| formula | symmetry | method | magnetization M [Bohr magnetons per atom] |
|---|---|---|---|
| MnTi2Se4 | C2/m | r2SCAN meta-GGA | 0.4 |
| FrNiAsO4 | R-3 | r2SCAN+U | 0.0 |
| tetragonal Rh<sub>9</sub>Co<sub>2</sub>Cr | P4/mmm | r2SCAN meta-GGA | 0.4 |
| monoclinic Na3CoPd3O8 | C2/m | r2SCAN+U | 0.0 |
| tetragonal Ru<sub>3</sub>FeTa<sub>4</sub> | I4/mmm | r2SCAN meta-GGA | 0.3 |
| orthorhombic PtY<sub>5</sub>Sb<sub>2</sub> | Pnma | r2SCAN+rVV10 | 0.1 |
| hexagonal CrK<sub>6</sub>P<sub>4</sub> | P6<sub>3</sub>mc | r2SCAN+rVV10 | 0.0 |
| tetragonal RhMnSrAs<sub>2</sub> | I-4m2 | r2SCAN meta-GGA | 0.0 |